Simulation summary

near-interface hydrogen interstitial in a-HfO2/ML-MoS2, 0.2 Å into the amorphous HfO2 from interface 1, bonded to 1 O at charge +1, bonded to 1 Hf at charge -1 by HSE06+D3(BJ) (remark: one site in one model; one charge is only metastable; this method missed its lab check; includes rebonding) -> ΔQ between the relaxed geometries of charge states +1 and -1 12.3 amu^½ Å
rutile titanium dioxide (P42/mnm, #136), palladium replacing titanium (Pd_Ti), net spin 0 μB at charge 0 and 1 μB at charge -1 by hybrid DFT (HSE06) (remark: depends on the cell's size) -> mass-weighted atomic displacement between the relaxed 0 and -1 charge states 1.84 amu^½ Å, maximum ionic displacement between the 0 and -1 charge states 0.14 Å
monoclinic HfO2 (P21/c), N on O's site next to a vacancy of O, on the O site with 4 Hf neighbours at a mean 2.20 Å and the O site with 3 Hf neighbours at a mean 2.08 Å, net spin 1 μB at charge 0 and 0 μB at charge -1, in a metastable form at charge -1 by hybrid DFT (HSE06) -> mass-weighted atomic displacement between the relaxed 0 and -1 charge states 3.29 amu^½ Å, maximum ionic displacement between the 0 and -1 charge states 0.16 Å
an O vacancy near the interface of amorphous Al2O3 on bixbyite In2O3(001), 0.0 Å into the amorphous Al2O3 from interface 2, at a site bonded to 2 Al + 2 In by hybrid DFT (HSE06) (remark: one site in one model; one charge is only metastable; the defect moves or rebonds away from this site; includes a wider rearrangement of the stack; not converged with the cell's size; a lower structure may be missing; this method missed its lab check; includes rebonding) -> ΔQ between the relaxed geometries of charge states +2 and 0 21.3 amu^½ Å
4H-silicon carbide, complex of hydrogen in an interstitial position and oxygen in an interstitial position (H_i–O_i), net spin 1 μB at charge 0 and 0 μB at charge -1, in a metastable form at charge -1 by hybrid DFT (HSE06) (remark: one charge is never the lowest (negative U); one charge would lose its carrier to a band) -> mass-weighted atomic displacement between the relaxed 0 and -1 charge states 2.23 amu^½ Å, maximum ionic displacement between the 0 and -1 charge states 0.33 Å
zinc-blende GaAs (F-43m), Te on As's site next to a vacancy of As, net spin 1 μB at charge +1 and 0 μB at charge 0 by HISS (remark: one charge is never the lowest (negative U)) -> mass-weighted atomic displacement between the relaxed +1 and 0 charge states 10.36 amu^½ Å, maximum ionic displacement between the +1 and 0 charge states 0.90 Å
HfZrO4 (Pc), Sc on Hf's site next to a vacancy of O, on the O site with 2 Hf + 2 Zr neighbours at a mean 2.19 Å, net spin 1 μB at charge -2 and 0 μB at charge -3, in a metastable form at charge -3 by HISS (remark: the pair isn't bound at some charges) -> mass-weighted atomic displacement between the relaxed -2 and -3 charge states 1.84 amu^½ Å, maximum ionic displacement between the -2 and -3 charge states 0.10 Å
monoclinic ZrO2 (P21/c), Au on Zr's site, net spin 1 μB at charge 0 and 0 μB at charge -1 by DFT (r2SCAN) (remark: one charge is never the lowest (negative U)) -> mass-weighted atomic displacement between the relaxed 0 and -1 charge states 2.56 amu^½ Å, maximum ionic displacement between the 0 and -1 charge states 0.24 Å
β-Ga2O3 (C2/m), Rh on Ga's site, on the Ga site with 6 O neighbours at a mean 2.00 Å, net spin 2 μB at charge +2 and 1 μB at charge +1 by hybrid DFT (HSE06) -> mass-weighted atomic displacement between the relaxed +2 and +1 charge states 1.47 amu^½ Å, maximum ionic displacement between the +2 and +1 charge states 0.07 Å
near-interfacial O_i defect in an a-Al2O3/a-InGaZnO4 stack, 5.0 Å into the amorphous Al2O3 from interface 2, bonded to 1 O at charge +2, bonded to 3 Al at charge -2 by hybrid DFT (HSE06) (remark: one site in one model; a metastable level; not converged with the cell's size; its depth differs with its charge; this method missed its lab check; includes rebonding) -> ΔQ between the relaxed geometries of charge states 0 and -1 16.7 amu^½ Å
C on Si's site near the interface of nitrided SiO2 on the polar faces of 4H-SiC, 0.7 Å into the 4H-SiC from interface 1, the Si face, (0001), of 4H-SiC against nitrided SiO2, at a site bonded to 3 C + 1 N by hybrid DFT (HSE06) (remark: one site in one model; this method missed its lab check; includes rebonding) -> ΔQ between the relaxed geometries of charge states 0 and -2 7.5 amu^½ Å
zinc-blende SiGe (F-43m), B on Si's site next to a vacancy of Si, an ordered alloy, net spin 1 μB at charge 0 and 2 μB at charge -1 by DFT (r2SCAN) (remark: the spin is unsure) -> mass-weighted atomic displacement between the relaxed 0 and -1 charge states 1.77 amu^½ Å, maximum ionic displacement between the 0 and -1 charge states 0.11 Å